Relaxed structures from a DFT study of these cases:
- an N vacancy with added S near the interface of Si3N4 on the polar faces of GaN
- an N vacancy near the interface of Si3N4 on the polar faces of GaN

They can include metastable forms and reference structures, such as a clean host or a free molecule. Learned potentials proposed many of the starting structures, and made any amorphous part.

A periodic cell (Ga75H21N145SSi50, charge -1), relaxed in HSE06:
292
Lattice="11.4786 0 0 -0.4415 11.4701 0 -0.2932 -0.2245 23.9293" pbc="T T T"
H 7.217 10.295 0.008
N 10.162 1.228 0.418
N 0.029 6.631 0.52
N 9.179 4.404 0.665
N 6.129 4.979 0.747
N 1.683 0.433 0.83
N 6.988 1.965 0.78
N 3.833 2.715 0.823
N 0.757 3.563 0.82
N 3.053 5.775 0.85
N 2.164 8.858 0.81
N 10.536 9.634 0.764
N 4.298 11.089 0.765
N 8.3 7.359 0.911
N 5.26 8.078 0.877
N 7.409 10.402 0.991
Ga 8.732 2.495 1.239
Ga 0.399 1.677 1.349
Ga 1.782 7.03 1.347
Ga 10.132 7.84 1.336
Ga 9.227 10.971 1.294
Ga 6.526 0.276 1.438
Ga 3.368 0.902 1.445
Ga 5.688 3.169 1.395
Ga 10.947 4.874 1.4
Ga 7.844 5.563 1.444
Ga 4.746 6.261 1.398
Ga 0.838 10.183 1.372
Ga 2.578 4.087 1.454
Ga 6.993 8.614 1.549
Ga 3.911 9.338 1.477
N 8.791 2.506 3.247
N 0.352 1.745 3.32
N 5.647 3.261 3.349
N 10.966 4.832 3.315
N 1.693 7.093 3.328
N 10.104 7.849 3.296
N 0.814 10.127 3.341
N 9.216 10.945 3.268
N 6.526 0.204 3.384
N 3.471 0.952 3.39
N 2.565 4.005 3.393
N 7.87 5.551 3.363
N 4.808 6.318 3.363
N 3.903 9.37 3.392
N 6.995 8.617 3.452
Ga 7.01 2.002 3.948
Ga 10.527 9.658 3.949
Ga 1.678 0.455 3.974
Ga 10.087 1.241 3.974
Ga 3.895 2.737 4.017
Ga 0.798 3.511 3.989
Ga 9.213 4.264 3.958
Ga 6.092 5.03 3.996
Ga 3.019 5.809 3.972
Ga -0.048 6.598 3.988
Ga 8.349 7.338 4
Ga 5.215 8.085 4.034
Ga 2.117 8.864 4.007
Ga 7.455 10.44 3.982
Ga 4.34 11.161 4.044
N 1.688 0.467 5.946
N 10.091 1.227 5.94
N 7.004 1.998 5.92
N 0.807 3.517 5.947
N 9.223 4.266 5.909
N 6.099 5.033 5.937
N 3.024 5.808 5.939
N -0.051 6.575 5.932
N 10.532 9.666 5.907
N 7.452 10.435 5.931
N 3.897 2.748 5.968
N 8.338 7.347 5.956
N 5.207 8.1 5.966
N 2.126 8.879 5.957
N 4.341 11.165 5.988
Ga 7.876 5.52 6.5
Ga 10.139 7.888 6.528
Ga 6.974 8.657 6.508
Ga 6.556 0.222 6.588
Ga 3.443 0.971 6.612
Ga 0.376 1.737 6.613
Ga 8.763 2.49 6.575
Ga 5.666 3.246 6.582
Ga 2.573 4.029 6.593
Ga 10.978 4.793 6.584
Ga 4.781 6.308 6.589
Ga 1.716 7.089 6.584
Ga 3.885 9.38 6.604
Ga 0.812 10.164 6.606
Ga 9.214 10.918 6.596
N 7.868 5.533 8.447
N 8.756 2.502 8.537
N 5.659 3.247 8.541
N 4.792 6.306 8.55
N 1.721 7.097 8.535
N 10.142 7.914 8.481
N 6.968 8.66 8.461
N 6.545 0.207 8.557
N 3.445 0.977 8.574
N 0.385 1.74 8.594
N 2.574 4.031 8.56
N 10.984 4.806 8.551
N 3.888 9.369 8.552
N 0.822 10.164 8.585
N 9.211 10.912 8.568
Ga 8.333 7.361 8.76
Ga 9.202 4.299 9.126
Ga 6.121 5.023 9.142
Ga -0.049 6.613 9.134
Ga 5.23 8.101 9.137
Ga 10.087 1.232 9.191
Ga 6.99 1.991 9.181
Ga 3.89 2.759 9.208
Ga 0.828 3.523 9.239
Ga 3.015 5.809 9.195
Ga 2.127 8.871 9.219
Ga 7.441 10.411 9.178
Ga 4.319 11.155 9.169
Ga 1.705 0.46 9.278
Ga 10.554 9.685 9.265
S 8.367 7.393 11.003
N 10.072 1.241 11.14
N 9.199 4.311 11.07
N 6.1 4.964 11.11
N -0.008 6.632 11.074
N 5.21 8.075 11.095
N 4.278 11.111 11.123
N 6.991 1.99 11.163
N 3.882 2.763 11.18
N 0.825 3.545 11.245
N 3.024 5.802 11.152
N 2.135 8.842 11.193
N 7.422 10.454 11.168
N 1.74 0.466 11.29
N 10.609 9.801 11.335
Ga 6.469 0.208 11.72
Ga 8.786 2.533 11.716
Ga 10.959 4.875 11.664
Ga 4.798 6.264 11.718
Ga 3.507 0.985 11.847
Ga 5.638 3.206 11.788
Ga 7.792 5.388 11.838
Ga 1.722 7.048 11.833
Ga 6.817 8.786 11.837
Ga 3.894 9.31 11.762
Ga 0.352 1.731 11.854
Ga 2.594 4.06 11.928
Ga 10.376 8 11.86
Ga 9.145 11.011 11.895
Ga 0.969 10.161 12.031
H 0.189 1.571 13.401
N 6.1 -0.043 13.549
H 3.958 1.194 13.517
N 8.934 2.95 13.577
N 10.802 5.187 13.614
N 5.02 6.084 13.615
N 6.97 8.262 13.645
N 8.09 5.754 13.69
N 10.022 7.802 13.692
N 2.941 4.27 13.813
N 1.405 7.127 13.765
N 4.059 8.657 13.777
N 5.566 3.143 13.862
N 8.995 0.018 13.999
H -0.009 4.514 14.018
N 1.597 9.811 13.998
H 6.535 3.363 14.109
Si 9.173 4.555 14.126
Si 8.407 7.407 14.172
Si 5.478 7.581 14.235
H 4.27 9.593 14.154
Si -0.198 6.805 14.314
Si 4.55 4.626 14.361
Si 5.479 1.294 14.521
H 0.446 2.644 14.476
Si 2.389 8.331 14.515
H 9.297 10.987 14.527
Si 8.793 1.719 14.749
Si 6.929 11.203 14.656
N 0.554 3.38 15.179
N 7.189 1.387 15.277
Si 2.176 3.893 15.284
Si 0.901 10.585 15.277
N 1.508 0.794 15.516
N 10.675 10.624 15.694
N 3.366 2.715 15.849
N 9.214 4.309 15.787
N 4.62 0.416 15.916
N 10.083 1.825 15.932
N 5.691 7.623 15.939
N 8.469 7.849 15.874
N 6.566 10.163 15.938
N -0.386 6.762 16.048
N 4.697 4.811 16.094
Si 10.622 3.436 16.2
N 2.802 8.022 16.203
Si -0.114 0.787 16.285
Si 3.008 1.156 16.293
H 9.064 5.098 16.399
N 1.948 5.236 16.418
Si 7.032 8.582 16.448
Si 9.807 7.571 16.917
Si 4.375 7.911 16.932
N 1.293 10.025 16.92
Si 5.253 10.849 16.93
H 6.38 2.003 17.033
Si 4.53 3.317 16.981
Si 3.447 5.375 17.212
Si 0.496 5.725 17.182
Si -0.361 10.188 17.315
N 11.077 4.194 17.636
Si 2.51 9.15 17.618
N 4.245 9.555 17.553
N 5.677 2.321 17.708
H 6.814 6.04 17.845
N 2.569 1.347 17.932
N -0.151 0.304 18.009
N 10.308 8.901 17.95
N 9.401 6.419 18.103
N 4.064 6.675 18.116
N 6.842 0.105 18.176
N 3.5 3.983 18.204
N 7.087 8.756 18.16
H 2.017 0.613 18.345
N 0.605 6.73 18.603
H 8.735 2.135 18.677
Si 7.928 5.981 18.805
Si 2.669 2.718 18.941
Si 7.364 10.35 18.881
Si 5.899 1.263 19.147
N 9.643 2.197 19.125
Si 10.06 3.877 19.066
N 8.354 4.415 19.341
N 2.106 8.831 19.345
Si 10.36 0.675 19.425
Si 10.568 6.502 19.39
N 8.974 10.662 19.5
Si 10.105 9.289 19.648
Si 6.5 8.114 19.724
Si 4.278 6.261 19.834
N 4.973 -0.079 19.946
Si 1.605 7.251 19.949
N 1.299 3.022 19.964
N 3.815 2.278 20.115
N 10.928 4.967 20.086
N 5.428 4.889 20.17
N 2.567 5.846 20.278
N 7.495 6.848 20.252
N 9.893 7.765 20.323
N 4.894 7.912 20.275
N 6.634 9.744 20.315
N 6.394 2.468 20.353
Si 7.108 4.031 20.435
N 2.136 0.308 20.5
Si 1.126 4.646 20.617
N -0.029 9.88 20.595
Si 1.716 10.053 20.58
Si 3.77 0.719 20.795
Si 4.894 3.35 20.751
Si 4.78 9.733 20.799
Si 1.129 1.591 21.048
N 10.99 0.925 21.129
H -0.384 10.698 21.105
N 0.695 7.351 21.544
Si 8.688 7.363 21.472
H 0.154 8.213 21.498
N 3.139 9.881 21.664
Si 7.259 10.089 21.912
N 8.365 0.275 22.137
N 7.36 4.291 22.164
N 0.771 4.821 22.318
N 8.194 8.737 22.311
N 4.514 3.624 22.402
N 9.54 6.017 22.351
N 5.526 10.145 22.392
H 7.568 0.814 22.492
N 4.071 0.932 22.465
Si 9.807 1.248 22.501
N 1.673 2.297 22.525
N 10.119 3.026 22.505
H 5.487 6.104 22.543
Si -0.171 6.226 22.642
Si 8.967 4.386 22.828
Si 5.783 4.71 22.931
Si 3.422 2.399 23.037
Si 0.373 3.343 23.034
Si 4.05 10.825 22.953
H 1.929 8.634 23.72
H 10.177 9.392 23.674
H 7.952 7.294 23.833
H 5.008 7.909 23.789

A periodic cell (Ga75H21N145SSi50, charge -1), relaxed in HSE06:
292
Lattice="11.4786 0 0 -0.4415 11.4701 0 -0.2932 -0.2245 23.9293" pbc="T T T"
H 7.188 10.326 0.009
N 10.161 1.234 0.433
N 0.031 6.627 0.536
N 9.186 4.404 0.677
N 1.681 0.435 0.835
N 6.988 1.972 0.793
N 3.836 2.715 0.835
N 0.763 3.563 0.828
N 6.131 4.984 0.756
N 2.161 8.859 0.815
N 10.532 9.637 0.767
N 4.301 11.091 0.773
N 3.051 5.775 0.862
N 8.299 7.357 0.909
N 5.252 8.08 0.876
N 7.404 10.41 0.99
Ga 8.732 2.502 1.24
Ga 10.129 7.841 1.333
Ga 9.221 10.974 1.292
Ga 6.52 0.283 1.443
Ga 3.366 0.903 1.447
Ga 0.401 1.681 1.354
Ga 5.686 3.176 1.402
Ga 10.953 4.872 1.405
Ga 7.844 5.562 1.445
Ga 4.745 6.262 1.403
Ga 1.783 7.032 1.356
Ga 0.835 10.185 1.373
Ga 2.579 4.086 1.463
Ga 6.988 8.618 1.532
Ga 3.907 9.341 1.481
N 8.78 2.516 3.249
N 0.346 1.751 3.322
N 10.959 4.833 3.318
N 1.688 7.097 3.332
N 10.095 7.85 3.29
N 0.804 10.13 3.339
N 9.203 10.951 3.265
N 6.51 0.212 3.383
N 3.457 0.956 3.393
N 5.636 3.266 3.357
N 2.556 4.009 3.402
N 7.861 5.551 3.361
N 4.8 6.322 3.367
N 6.983 8.619 3.432
N 3.893 9.373 3.395
Ga 10.516 9.66 3.943
Ga 1.665 0.456 3.981
Ga 10.078 1.253 3.967
Ga 6.997 2.008 3.95
Ga 3.884 2.739 4.027
Ga 0.79 3.516 4
Ga 9.204 4.274 3.965
Ga 6.082 5.035 4.004
Ga 3.012 5.813 3.981
Ga -0.055 6.6 3.988
Ga 8.332 7.341 3.987
Ga 5.208 8.089 4.037
Ga 2.106 8.869 4.013
Ga 7.433 10.439 3.967
Ga 4.324 11.166 4.048
N 1.66 0.466 5.945
N 10.073 1.257 5.915
N 6.985 2.005 5.915
N 9.206 4.286 5.909
N 6.082 5.037 5.939
N 3.005 5.814 5.941
N -0.064 6.578 5.917
N 8.311 7.35 5.921
N 10.503 9.671 5.887
N 7.412 10.435 5.901
N 3.874 2.748 5.974
N 0.788 3.524 5.952
N 5.194 8.103 5.964
N 2.108 8.885 5.954
N 4.314 11.172 5.983
Ga 7.856 5.541 6.516
Ga 10.104 7.879 6.508
Ga 6.968 8.654 6.519
Ga 9.172 10.944 6.539
Ga 6.529 0.226 6.587
Ga 3.413 0.97 6.626
Ga 0.358 1.742 6.623
Ga 8.741 2.511 6.575
Ga 5.644 3.251 6.59
Ga 2.554 4.036 6.607
Ga 10.963 4.809 6.602
Ga 4.764 6.312 6.599
Ga 1.695 7.097 6.597
Ga 3.871 9.384 6.608
Ga 0.782 10.159 6.615
N 7.841 5.548 8.446
N 10.103 7.885 8.412
N 6.504 0.222 8.538
N 8.724 2.533 8.522
N 5.626 3.247 8.537
N 4.773 6.305 8.546
N 1.705 7.105 8.531
N 6.962 8.66 8.456
N 3.88 9.374 8.539
N 9.13 10.981 8.452
N 3.396 0.967 8.575
N 0.364 1.743 8.591
N 2.549 4.037 8.56
N 10.968 4.826 8.556
N 0.769 10.139 8.572
Ga 8.318 7.367 8.876
Ga 9.182 4.326 9.137
Ga 5.223 8.101 9.142
Ga 10.051 1.248 9.159
Ga 6.965 1.997 9.181
Ga 3.852 2.75 9.215
Ga 6.102 5.023 9.155
Ga 2.992 5.818 9.213
Ga -0.074 6.659 9.178
Ga 2.117 8.88 9.238
Ga 10.417 9.684 9.159
Ga 7.41 10.422 9.171
Ga 4.286 11.159 9.179
Ga 1.652 0.417 9.31
Ga 0.801 3.534 9.259
N 9.933 9.699 10.93
N 10.022 1.287 11.098
N 9.192 4.335 11.066
N 6.081 4.939 11.111
N 0.006 6.722 11.095
S 8.483 7.362 11.071
N 5.26 8.05 11.082
N 7.243 10.492 11.13
N 4.223 11.127 11.118
N 6.963 2.005 11.155
N 3.84 2.746 11.17
N 3.031 5.793 11.16
N 2.265 8.824 11.166
N 1.668 0.4 11.281
N 0.792 3.557 11.25
Ga 6.376 0.241 11.73
Ga 8.764 2.575 11.705
Ga 10.947 4.969 11.659
Ga 4.803 6.261 11.722
Ga 8.993 11.052 11.733
Ga 0.315 1.701 11.84
Ga 5.593 3.195 11.773
Ga 7.776 5.431 11.828
Ga 1.744 7.082 11.841
Ga 6.904 8.737 11.783
Ga 3.969 9.299 11.755
Ga 3.413 0.961 11.871
Ga 2.575 4.06 11.929
Ga 10.733 8.446 12.043
Ga 1.026 10.029 12.218
H 3.713 1.126 13.447
H 0.158 1.559 13.39
N 6.093 0.018 13.577
N 8.949 2.952 13.567
N 10.829 5.199 13.617
N 5.073 6.064 13.615
N 7.021 8.279 13.637
N 8.104 5.75 13.702
N 10.06 7.812 13.714
N 2.967 4.273 13.817
N 1.461 7.15 13.798
N 4.148 8.618 13.779
N 9.011 0.004 13.924
N 5.579 3.11 13.884
H 0.02 4.518 13.995
H 6.557 3.357 14.07
Si 9.198 4.56 14.121
H 4.336 9.559 14.15
Si 8.458 7.411 14.151
Si 5.551 7.566 14.23
N 1.891 9.863 14.152
Si -0.161 6.825 14.315
Si 4.573 4.627 14.371
H 9.33 10.955 14.4
H 0.488 2.643 14.473
Si 5.618 1.335 14.621
Si 2.492 8.313 14.561
Si 6.964 11.179 14.629
Si 8.859 1.701 14.716
N 0.593 3.375 15.181
N 7.278 1.371 15.304
Si 2.209 3.896 15.292
Si 1.018 10.575 15.332
N 1.563 0.795 15.543
N 10.766 10.593 15.691
N 9.252 4.291 15.782
N 10.137 1.802 15.903
N 3.409 2.732 15.866
N 5.746 7.612 15.943
N 8.506 7.842 15.876
N 6.612 10.164 15.938
N 4.692 0.465 15.951
N 4.728 4.824 16.105
N -0.348 6.752 16.061
Si 10.659 3.422 16.194
Si -0.065 0.762 16.27
Si 3.058 1.173 16.307
N 2.867 7.978 16.254
H 9.105 5.082 16.393
N 1.979 5.226 16.438
Si 7.079 8.577 16.446
Si 9.842 7.564 16.912
Si 5.305 10.852 16.938
Si 4.567 3.335 17.003
Si 4.444 7.901 16.953
N 1.355 10.029 16.991
H 6.442 2.04 17.078
Si 3.478 5.389 17.224
Si 0.524 5.718 17.189
Si -0.31 10.174 17.325
N -0.375 4.179 17.641
Si 2.571 9.13 17.646
N 4.302 9.555 17.563
N 5.727 2.353 17.74
N 2.617 1.354 17.948
H 6.843 6.035 17.852
N -0.128 0.295 18.007
N 10.344 8.892 17.958
N 9.433 6.414 18.11
N 4.128 6.666 18.146
N 6.881 0.111 18.192
N 3.536 3.996 18.226
N 7.118 8.758 18.165
H 2.06 0.614 18.346
N 0.639 6.718 18.623
H 8.769 2.124 18.663
Si 7.959 5.977 18.808
Si 7.399 10.347 18.89
Si 2.702 2.725 18.952
N 9.667 2.189 19.133
Si 10.086 3.87 19.066
Si 5.936 1.265 19.163
Si 10.39 0.667 19.419
N 8.38 4.411 19.354
Si 10.596 6.496 19.395
N 2.159 8.813 19.375
N 9.006 10.653 19.513
Si 10.139 9.28 19.648
Si 6.529 8.114 19.727
Si 4.312 6.256 19.855
N 5.005 -0.077 19.963
N 1.327 3.019 19.977
Si 1.637 7.242 19.969
N 3.837 2.283 20.136
N 10.95 4.959 20.096
N 5.46 4.885 20.202
N 2.598 5.84 20.303
N 7.523 6.847 20.256
N 9.925 7.76 20.335
N 4.929 7.911 20.299
N 6.662 9.743 20.325
N 6.423 2.462 20.382
Si 7.131 4.032 20.446
N 2.164 0.303 20.514
Si 1.149 4.642 20.625
N 0.004 9.874 20.599
Si 1.748 10.046 20.589
Si 3.796 0.721 20.803
Si 4.922 3.345 20.772
Si 4.81 9.729 20.811
N 11.014 0.923 21.14
Si 1.153 1.587 21.055
H -0.353 10.692 21.106
Si 8.713 7.361 21.474
H 0.179 8.21 21.514
N 0.721 7.348 21.571
N 3.168 9.878 21.682
Si 7.287 10.083 21.919
N 8.389 0.27 22.144
N 7.377 4.294 22.181
N 0.789 4.818 22.331
N 8.221 8.731 22.325
N 4.53 3.624 22.421
N 9.559 6.014 22.363
N 5.555 10.147 22.409
H 7.585 0.814 22.472
N 4.092 0.934 22.478
Si 9.823 1.251 22.499
N 1.689 2.293 22.538
N 10.133 3.025 22.518
H 5.503 6.113 22.559
Si -0.155 6.221 22.649
Si 8.982 4.387 22.837
Si 5.797 4.716 22.937
Si 3.436 2.399 23.045
Si 0.389 3.341 23.039
Si 4.071 10.826 22.958
H 1.926 8.632 23.726
H 10.165 9.391 23.678
H 7.957 7.291 23.83
H 4.991 7.907 23.788

A periodic cell (Ga75H21N145SSi50, net moment 1 μB), relaxed in HSE06:
292
Lattice="11.4786 0 0 -0.4415 11.4701 0 -0.2932 -0.2245 23.9293" pbc="T T T"
H 7.244 10.292 0.015
N 10.167 1.234 0.437
N 0.033 6.631 0.539
N 9.187 4.405 0.68
N 1.693 0.435 0.846
N 7 1.967 0.799
N 3.843 2.717 0.834
N 0.767 3.566 0.832
N 6.138 4.982 0.757
N 2.175 8.857 0.815
N 10.546 9.635 0.774
N 4.308 11.093 0.771
N 3.062 5.774 0.866
N 8.311 7.357 0.925
N 5.272 8.079 0.885
N 7.422 10.402 1.001
Ga 8.744 2.498 1.242
Ga 1.791 7.03 1.348
Ga 10.14 7.841 1.341
Ga 9.237 10.973 1.298
Ga 6.534 0.273 1.434
Ga 3.382 0.904 1.444
Ga 0.41 1.681 1.35
Ga 5.696 3.172 1.396
Ga 10.956 4.874 1.404
Ga 7.851 5.561 1.449
Ga 4.758 6.262 1.4
Ga 0.851 10.182 1.371
Ga 2.588 4.084 1.459
Ga 3.923 9.34 1.476
Ga 7.004 8.615 1.551
N 0.365 1.742 3.326
N 8.807 2.499 3.255
N 10.979 4.826 3.321
N 1.708 7.088 3.332
N 10.118 7.843 3.303
N 0.83 10.121 3.344
N 9.232 10.94 3.275
N 6.541 0.198 3.385
N 3.488 0.948 3.393
N 5.662 3.257 3.356
N 2.58 4 3.401
N 7.885 5.544 3.371
N 4.824 6.315 3.368
N 3.92 9.365 3.393
N 7.012 8.612 3.456
Ga 7.022 1.995 3.944
Ga 10.544 9.652 3.946
Ga 1.695 0.452 3.966
Ga 10.103 1.235 3.978
Ga 3.912 2.732 4.019
Ga 0.814 3.506 3.989
Ga 9.227 4.258 3.959
Ga 6.105 5.024 3.999
Ga 3.036 5.804 3.97
Ga -0.031 6.59 3.986
Ga 8.36 7.33 3.998
Ga 5.231 8.081 4.034
Ga 2.136 8.858 4.002
Ga 7.468 10.435 3.979
Ga 4.355 11.156 4.042
N 1.708 0.461 5.935
N 10.109 1.217 5.94
N 7.021 1.988 5.916
N 0.823 3.506 5.945
N 9.239 4.256 5.907
N 6.115 5.023 5.939
N 3.042 5.8 5.938
N -0.031 6.559 5.927
N 2.151 8.866 5.948
N 10.551 9.653 5.899
N 7.47 10.427 5.926
N 3.916 2.739 5.969
N 8.353 7.334 5.951
N 5.227 8.091 5.965
N 4.36 11.155 5.985
Ga 7.892 5.508 6.502
Ga 10.157 7.87 6.511
Ga 6.994 8.648 6.508
Ga 6.574 0.212 6.589
Ga 3.463 0.96 6.61
Ga 0.396 1.725 6.609
Ga 8.779 2.479 6.576
Ga 5.685 3.235 6.584
Ga 2.591 4.019 6.59
Ga 10.994 4.779 6.583
Ga 4.8 6.298 6.59
Ga 1.735 7.079 6.58
Ga 3.907 9.371 6.604
Ga 0.839 10.153 6.582
Ga 9.232 10.906 6.591
N 7.891 5.515 8.443
N 10.162 7.875 8.448
N 6.569 0.197 8.548
N 8.776 2.482 8.527
N 5.682 3.232 8.538
N 2.592 4.019 8.549
N 10.999 4.781 8.541
N 4.815 6.293 8.546
N 1.74 7.083 8.526
N 6.996 8.648 8.452
N 3.918 9.358 8.546
N 0.865 10.149 8.535
N 9.24 10.888 8.548
N 3.471 0.962 8.565
N 0.408 1.721 8.578
Ga 8.354 7.344 8.766
Ga 9.22 4.274 9.138
Ga 6.142 5.008 9.146
Ga -0.028 6.587 9.131
Ga 5.259 8.09 9.138
Ga 10.107 1.209 9.193
Ga 7.014 1.976 9.193
Ga 3.908 2.745 9.204
Ga 0.848 3.505 9.235
Ga 3.036 5.796 9.194
Ga 2.155 8.858 9.211
Ga 10.598 9.643 9.202
Ga 7.466 10.403 9.189
Ga 4.347 11.144 9.181
Ga 1.727 0.437 9.258
S 8.379 7.372 10.995
N 10.096 1.218 11.119
N 9.214 4.277 11.077
N 6.117 4.95 11.108
N 3.048 5.79 11.142
N 0.016 6.591 11.061
N 5.24 8.067 11.086
N 4.306 11.105 11.125
N 1.748 0.439 11.238
N 7.007 1.984 11.165
N 3.89 2.75 11.159
N 0.844 3.526 11.225
N 2.174 8.825 11.175
N 10.711 9.688 11.157
N 7.439 10.458 11.152
Ga 10.975 4.846 11.671
Ga 4.821 6.26 11.717
Ga 6.501 0.205 11.757
Ga 0.366 1.701 11.839
Ga 8.813 2.487 11.754
Ga 5.64 3.189 11.78
Ga 7.813 5.367 11.841
Ga 1.741 7.035 11.825
Ga 10.397 7.969 11.834
Ga 6.851 8.797 11.832
Ga 3.923 9.302 11.755
Ga 3.5 0.967 11.855
Ga 2.609 4.045 11.921
Ga 9.272 10.917 11.921
Ga 0.974 10.136 11.986
H 3.736 1.136 13.448
H 0.264 1.58 13.388
N 6.09 0.058 13.591
N 8.915 2.955 13.609
N 10.811 5.184 13.61
N 5.021 6.094 13.612
N 6.971 8.268 13.635
N 8.098 5.766 13.685
N 1.412 7.137 13.748
N 10.034 7.801 13.668
N 2.933 4.283 13.806
N 4.064 8.682 13.759
N 5.54 3.148 13.854
H -0.007 4.511 14.03
N 1.571 9.826 13.97
H 6.512 3.374 14.091
Si 9.175 4.565 14.134
H 4.275 9.613 14.147
N 8.932 0.113 14.176
Si 8.415 7.428 14.162
Si 5.482 7.596 14.23
Si -0.191 6.811 14.306
Si 4.537 4.645 14.363
H 0.444 2.652 14.496
Si 2.385 8.354 14.497
Si 5.529 1.367 14.613
H 9.266 11.034 14.569
Si 6.904 11.266 14.73
Si 8.772 1.759 14.837
N 0.552 3.397 15.187
Si 2.173 3.909 15.283
Si 0.878 10.607 15.259
N 7.145 1.467 15.379
N 1.492 0.813 15.527
N 10.664 10.645 15.708
N 3.365 2.731 15.85
N 9.225 4.338 15.796
N 4.603 0.445 15.932
N 5.687 7.638 15.935
N 8.47 7.876 15.865
N 10.08 1.867 16
N -0.385 6.781 16.043
N 6.522 10.177 15.956
N 4.69 4.824 16.095
Si 10.631 3.468 16.222
N 2.803 8.045 16.184
Si -0.126 0.803 16.309
Si 2.989 1.176 16.303
H 9.061 5.126 16.407
N 1.946 5.259 16.411
Si 7.026 8.602 16.447
Si 9.804 7.591 16.914
Si 4.369 7.929 16.926
N 1.29 10.035 16.902
Si 4.52 3.334 16.997
Si 5.228 10.863 16.951
H 6.375 2.034 17.062
Si 3.44 5.393 17.212
Si 0.498 5.751 17.184
Si -0.357 10.199 17.318
Si 2.499 9.163 17.614
N 4.23 9.566 17.566
N 5.663 2.343 17.736
N 11.086 4.225 17.654
N 2.554 1.372 17.942
H 6.809 6.052 17.854
N -0.143 0.309 18.032
N 10.31 8.913 17.957
N 9.397 6.437 18.102
N 4.054 6.694 18.115
N 6.833 0.118 18.19
N 3.486 4.005 18.211
N 7.087 8.768 18.162
H 1.985 0.643 18.345
N 0.605 6.75 18.609
H 8.757 2.151 18.674
Si 7.928 5.995 18.809
Si 7.362 10.363 18.886
Si 2.66 2.738 18.953
N 9.652 2.213 19.149
Si 10.067 3.894 19.081
Si 5.898 1.278 19.161
N 8.357 4.43 19.349
N 2.097 8.848 19.348
Si 10.362 0.684 19.438
Si 10.565 6.52 19.388
N 8.97 10.674 19.512
Si 6.499 8.125 19.724
Si 10.105 9.302 19.653
Si 4.273 6.277 19.834
N 4.971 -0.065 19.959
N 1.291 3.038 19.982
Si 1.601 7.269 19.956
N 3.804 2.299 20.132
N 10.927 4.99 20.102
N 5.425 4.904 20.182
N 2.563 5.864 20.287
N 7.495 6.861 20.259
N 9.892 7.778 20.33
N 4.893 7.924 20.277
N 6.633 9.753 20.322
N 6.392 2.481 20.37
Si 7.109 4.044 20.441
N 2.134 0.321 20.513
Si 1.125 4.665 20.626
N -0.031 9.89 20.609
Si 1.713 10.066 20.587
Si 3.767 0.736 20.802
Si 4.893 3.366 20.76
Si 4.779 9.742 20.803
N 10.991 0.934 21.15
Si 1.129 1.603 21.061
H -0.387 10.704 21.123
Si 8.687 7.375 21.477
H 0.15 8.227 21.512
N 0.694 7.367 21.563
N 3.137 9.887 21.674
Si 7.259 10.096 21.916
N 8.368 0.282 22.154
N 7.365 4.301 22.175
N 0.774 4.834 22.332
N 8.194 8.746 22.328
N 4.518 3.635 22.417
N 9.54 6.03 22.369
N 5.529 10.15 22.401
H 7.566 0.825 22.49
N 4.073 0.94 22.476
Si 9.807 1.259 22.505
N 1.677 2.305 22.541
N 10.123 3.035 22.523
H 5.494 6.118 22.563
Si -0.172 6.236 22.646
Si 8.971 4.397 22.836
Si 5.789 4.72 22.937
Si 3.428 2.408 23.043
Si 0.38 3.353 23.042
Si 4.052 10.831 22.953
H 1.94 8.632 23.725
H 10.181 9.39 23.685
H 7.966 7.289 23.845
H 5.022 7.91 23.797
